Computed values

With r²SCAN, we obtain for Rb2ThCl2I4 (C2/m) an a-axis length of 13.47 Å, a unit-cell edge length b of 8.590 Å and a cell parameter along the c axis of 6.677 Å. With rev-vdW-DF2, we obtain for a nanosheet of Zr₂SSe₂Te (Cm, #8) (1-layer-thick film) a N(E) within ~0.2 eV of EF of 0.118 states/eV per atom. With r2SCAN+rVV10, we obtain for Cu₄MoWSe₈ (I4̄m2, #119) a volumetric mass density of 5.790 g/cm³, an average nearest-neighbor distance of 2.375 Å, an a-axis length of 7.799 Å, a cell parameter along the c axis of 10.99 Å, an average distance between Mo and its 4 nearest neighbours of 2.364 Å and an average distance between W and its 4 nearest neighbours of 2.365 Å. Calculations on substitutional Cl on the O site (Cl_O) (3-fold site) in Na₂BiSbO₄ (C2, #5) (1 out of 16) with WC yield a calculated largest spacing between adjacent energy levels near the Fermi level of 1.193 eV and a calculated electronic gap between occupied and empty levels of 0.000 eV. Calculations on NpOS (P4/nmm) with r²SCAN yield a highest spin moment of any atom of 3.154 μB. With optB88-vdW, we obtain for Ca₂PdAl₃ (R3̄m, #166) a N(E) within ~0.4 eV of EF of 0.491 states/eV per atom. Calculations on a neutral Nb-on-Hf antisite defect (Nb_Hf) (site 4 of 4) in Hf₄NbCN₄ (Cm, #8) (cell size N_atoms = 30) with optB88-vdW yield a N(E) within ~0.4 eV of EF of 0.308 states/eV per atom. With MGGAC, we obtain for delafossite copper indium oxide a calculated largest spacing between adjacent energy levels near the Fermi level of 0.700 eV and a calculated electronic gap between occupied and empty levels of 0.700 eV. With PBEsol, we obtain for CsHgBrCl₂ (P2₁/m, #11) an atomic volume of 36.4 Å³/atom. Calculations on MgSc₂Pd₃ (101̄0) (P3̄m1, #164) (11.9-Å-thick slab) with r²SCAN yield a N(E) within ~0.2 eV of EF of 0.570 states/eV per atom. With HISS+SOC, we obtain for Ca₄N₂BrI (112̄0) (R3̄m, #166) (9.3-Å-thick slab) a calculated direct band gap of 2.219 eV. With PBEsol, we obtain for the (001) surface of Ta3WMo8 (Immm) (14.3 Å film) a N(E) within ~0.2 eV of EF of 0.726 states/eV per atom. With PBEsol+DMFT, we obtain for substitutional Sb on the Se site (Sb_Se) in TiSn₃S₆Se₂ (R3̄m, #166) (1 out of 4) a maximum long-time d-shell magnetic moment in the paramagnetic phase of 0.052 μB and a maximum equal-time d-shell moment of 1.445 μB. With MS0, we obtain for K₂Ag₂GeSe₄ (Fddd, #70) (remark: doubtful: it includes the strain energy of another functional's geometry) a formation energy from the elements of -0.68 eV/atom. With PBEsol, we obtain for substitutional Al on the Pt site (Al_Pt) (site 1 of 4) in RuPt₉Pd₂ (P4/mmm, #123) (1 out of 18) a N(E) within ~0.4 eV of EF of 1.247 states/eV per atom. With r²SCAN, we obtain for a neutral missing Sc atom (v_Sc) in Sc₄Os₇Ge₆ (Im3̄m, #229) (cell size N_atoms = 34) a N(E) within ~0.4 eV of EF of 0.714 states/eV per atom.